DFT results

| Crystal | Space group | Case | Theory | Remark | Result |
|---|---|---|---|---|---|
| clean InAs(111)B-(2×2) surface | - | reaction PH2C(CH3)3(g) → PHC(CH3)3* + H* (dissociative adsorption) at two atoms of one trimer (bare As and bare As), surface cell area 1.92 nm² | HSE06-D3(BJ)//r2SCAN+rVV10 | not checked against measurements | E_ads before reaction (negative = bound) -0.60 eV; overall reaction energy, from the separated reactants to the product -0.53 eV |
| wurtzite-structure BeO with 16.7% of its cation sites occupied by Zn | - | unstressed, disorder represented by a single Be₄₀Zn₈O₄₈ quasirandom cell | r2SCAN+rVV10 | - | mean wurtzite u value 0.3781 |
| a-In–Ga–Zn–O with cation ratio In:Ga:Zn = 1:4:1 | - | Ga atom (bonded to 4 O; 3.39 Å from the defect) at an O vacancy (charge +2; the missing O was bonded to 1 In and 2 Ga; nearest metals Ga at 2.6 Å, In at 2.6 Å, Ga at 2.8 Å, Ga at 3.0 Å and Ga at 3.2 Å) | LAK on r2SCAN geometries | such values missed their lab check; a learned potential made the glass | NQCC C_Q for Ga-71 15.8 MHz |
| α-Al2O3 | R-3c | Na on Al's site, charge +1, spin 3/2, about C3 symmetry | DD-PBE0 on HSE06 geometries | the ground state is unsure | total net spin on aluminum atoms -0.05 electrons; total net spin on sodium atoms 0.04 electrons; total net spin on oxygen atoms 3.00 electrons |
| (101̄0)-oriented AlN whose outermost Al atoms each carry one NH₂ and whose outermost N atoms each carry one H | - | N atom (in C3H10AlN2O; bonded to H, N and Al; accepting an H bond from N) of the adsorbed product of the step N-AlMe(OiPr)* + N2H4 → N-Al(OiPr)(NHNH2)* + CH4 (earlier: AlMe2(OiPr) monomer binds at N-H and loses Me as CH4), 1.08 nm⁻² coverage | HSE06 ΔSCF on r2SCAN+rVV10 geometries | its lab check passed, but had no case like this; the product may have lower forms | N 1s core-level binding energy (CLBE, from the surface's pre-adsorption vacuum level, aligned to one measured peak) 402.78 eV; N 1s CLS relative to the substrate component 1.84 eV |
| one Se atom on a suspended h-BN monolayer with a N-centred tetravacancy (the N and its three nearest neighbours removed) | - | at the deepest site | RPBE-D3(0) on r2SCAN+rVV10 geometries | bonds of the sheet break open | net magnetic moment 2 Bohr magnetons; magnitude of the largest atomic moment opposing the main one, in its PAW sphere 0.22 Bohr magnetons; largest site-projected magnetic moment, absolute value within its PAW sphere 0.47 Bohr magnetons |
| amorphous InZnO_x (In/Zn = 1/2) | - | Zn atom (with a share of the trapped electrons; neighbours O at 1.95, 1.99 and 2.08 Å; nearest metal Zn at 2.48 Å; 1.68 Å from the defect) at an O vacancy (charge 0; the missing O was bonded to 4 Zn; nearest metals Zn at 1.6 Å, Zn at 1.7 Å, Zn at 1.8 Å, Zn at 2.4 Å and Zn at 3.4 Å) | r2SCAN ΔSCF | not checked against measurements; a learned potential made the glass | ΔBE(Zn 2p) relative to the Zn mean in the defect-free film -0.07 eV |
| I-Ge(100) surface (2×1, 1 I on each dimer atom) | - | etch step (*Ge)2(*GeI)GeI + HCl(g) → (*Ge)2GeICl + *GeHI (HCl breaking the Ge-Ge dimer bond), 1.28 nm² supercell | HSE06-D3(BJ)//r2SCAN+rVV10 | not checked against measurements | adsorption energy E_ads before reaction (negative = exothermic) -0.24 eV; energy of the product state with respect to the non-interacting reactants 0.97 eV |
| amorphous GaZnO_x (Ga/Zn = 1/2) | - | O atom (neighbours Ga at 1.81 Å (which has 4 O), Ga at 1.82 Å (4 O), Zn at 2.01 Å (4 O); 3.4 Å from the defect) at an O vacancy holding one H (charge +1; as H on metal; the missing O was bonded to 1 Ga and 3 Zn; nearest metals Zn at 1.8 Å, Zn at 1.9 Å, Zn at 2.8 Å, Ga at 3.0 Å and Zn at 3.2 Å) | r2SCAN meta-GGA | such values missed their lab check; a learned potential made the glass; includes a lasting rearrangement of the glass | ¹⁷O C_Q 4.65 MHz; asymmetry ηQ of the quadrupole coupling tensor 0.78 |
| alpha-gallium mononitride | - | beryllium at an interstitial site paired with a manganese-on-gallium substitution (Beᵢ–Mn_{Ga}), charge +2, Cs symmetry, local vibrational mode: the 3rd highest of 7, mostly of atoms other than the defect's Be, in a phonon gap | RPBE at r2SCAN's lattice | its lab check passed, but had no case like this | ω_harm 504 cm^-1 |
| reaction MoBr₄* + Si* → MoBr₃* + SiBr* on Si-terminated Mo₃Si(110) precovered with 8.9 Si per nm² | - | 1.35 nm² surface supercell | RPBE//rev-vdW-DF2 | an adsorbed state may be short-lived; only an estimate, as no saddle converged | E_act vs. separately adsorbed reactants 0.79 eV |
| bixbyite In2O3 | Ia-3 | F on O's site next to a vacancy of In, on the In site with 6 O neighbours at a mean 2.19 Å, net spin 1 μB at charge +1 and 0 μB at charge 0 | r2SCAN meta-GGA | one charge is never the lowest (negative U); a lower electronic state was found; the host also self-traps holes; from an extrapolated curve; such barriers missed their lab check, and real ones can be far lower | ΔEb for hole capture, q = 0 (classical, from potential energy curves along the configuration coordinate) 0.00 eV |
| adsorbed PF₂ on Al/Ru-terminated RuAl(110) | - | - | RPBE//rev-vdW-DF2 | the same calculation in rev-vdW-DF2 missed its lab check | formation energy relative to HF(g), PH₃(g) and H₂(g) -2.29 eV |
| a-In–Ga–Zn–O with cation ratio In:Ga:Zn = 2:3:1 | - | Ga atom (bonded to 4 O; 3.89 Å from the defect) at interstitial H (charge +1; as a hydroxyl; nearest metals Zn at 2.5 Å, Ga at 2.6 Å, In at 2.6 Å, In at 2.7 Å and In at 2.7 Å) | HSE06 on r2SCAN geometries | such values missed their lab check; a learned potential made the glass; the sign means little, as η is near 1 | NQCC C_Q for Ga-71 18.5 MHz |
| ordered Hf₀.₅Zr₀.₅O₂ | Pc, no. 7 | carbon-on-oxygen substitution (C_{O}), O site, 2 Hf + 2 Zr neighbours at a mean 2.19 Å, net moment 0 μB at charge +4 and 1 μB at charge +3, metastable form at charge +4 | DD-r2SCAN | it has rearranged away from the named sites | transition level (4+/3+) above Ev 2.74 eV; transition level (4+/3+) below Ec 3.59 eV |
| zinc-blende cadmium(II) telluride | F4̄3m, no. 216 | hydrogen at an interstitial site (Hᵢ), charge -1, atom: Te with 4 Cd at 2.80 to 3.33 Å, 5.3 Å from the defect | HSE06 ΔSCF on r2SCAN geometries | such values missed their lab check, which had only other elements | Te 3d core-level shift relative to the perfect crystal -0.49 eV |